Simulation summary

At the r²SCAN with spin–orbit coupling level, AgAl(SeO4)2 in C2/m shows a valence-band spin splitting Δ$_{v}$ of 0.00 meV, a valence-band spin-splitting coefficient α of 0.00 eV Å, a conduction-band spin splitting of 0.00 meV and a coefficient α of the linear-in-k spin splitting in the conduction band of 0.00 eV Å. At the r2SCAN meta-GGA level, DyCuSi in P6$_{3}$/mmc, hexagonal (remark: metallic, and in good metals electrons carry most of the heat) shows an electronic contribution to the thermal conductivity at 300 K (Wiedemann–Franz law) of 16 W/(m K), a Pugh's ratio B/G of 1.64, a longitudinal wave speed c$_{L}$ of 4.94 km/s, a transverse sound velocity of 2.86 km/s, a Debye velocity of 3.18 km/s, a T$_{D}$ of 359 K and a minimal lattice thermal conductivity (k$_{min}$) of 0.85 W/(m K). According to r²SCAN+U, CrW$_{2}$O$_{6}$ in P3, trigonal has an atomic volume of 10.9 Å3/atom. At the r2SCAN meta-GGA level, PrBS$_{3}$ in Pna2$_{1}$, orthorhombic shows an elastic tensor component C$_{44}$ of 40.1 GPa, an elastic tensor component C$_{55}$ of 35.3 GPa and an elastic tensor component C$_{66}$ of 28.0 GPa.